Calculated properties

We ran HSE06 hybrid DFT on indium(I) iodide [Cmcm, No. 63] and found that its electronic permittivity is 8.71, its refractive index is 2.95, its birefringence is 0.245, its reflectance below the gap is 0.244 and its electronic polarisability is 12.4 Å³ per formula unit. As measured, it has an electronic permittivity of 7.7. We ran r2SCAN meta-GGA on Al2TiO5 [Cmc21] and found that its electronic permittivity is 3.85, its ionic permittivity is 10.7, its refractive index is 1.96, its birefringence is 0.083, its reflectance below the gap is 0.106 and its electronic polarisability is 9.49 Å³ per formula unit. Experimentally, Al2TiO5 (orthorhombic, Cmcm) has a refractive index of 1.98 (at 589 nm, least principal value). We ran HSE06 hybrid DFT on zinc sulfide [P3m1, No. 156] and found that its electronic permittivity is 5.13, its refractive index is 2.26, its birefringence is 0.008, its reflectance below the gap is 0.150 and its electronic polarisability is 5.41 Å³ per formula unit. In the lab, ZnS (phase not stated) shows a refractive index of 2.36 (at 600 nm). In the lab, ZnS (sphalerite, F-43m) shows an electronic permittivity of 5.2. In the lab, ZnS (wurtzite, P63mc) shows a size of the birefringence of 0.004 (single crystal, at 1400 nm). We ran r2SCAN meta-GGA on SrAu₂S₄O₁₆ [C2/c, No. 15] and found that its electronic permittivity is 2.95, its ionic permittivity is 2.64, its refractive index is 1.72, its birefringence is 0.408, its reflectance below the gap is 0.070 and its electronic polarisability is 34.7 Å³ per formula unit.